Computed values

crystal, case, method, remark, result
amorphous indium gallium zinc oxide with an atomic ratio of In:Ga:Zn = 3:1:1, "In atom (bonded to 6 O; to 5 O without the defect; 2.62 Å from the defect) at interstitial H (charge -1; as a hydroxyl; nearest metals In at 2.6 Å, In at 2.6 Å, In at 3.2 Å, Ga at 3.3 Å and Zn at 3.7 Å)", LAK on r²SCAN geometries, "such values missed their lab check, which had only other elements; a learned potential made the glass; metals trap two of the electrons, and in HSE06 such forms are almost never as stable as charge +1", C_Q (e²qQ/h) of ¹¹⁵In -270 MHz
the reaction Hf(N(CH3)2)3(NH2)* → Hf(N(CH3)2)3* + NH2* on Hf/N-terminated HfN(100), -, rev-vdW-DF2, -, length of the breaking Hf-N bond in the transition state 3.63 Å; magnitude of the TS imaginary frequency with the slab atoms held fixed 93 cm^-1; q_Bader(ads) at the TS -1.08 e; zero-point energy correction to the forward activation energy -0.05 eV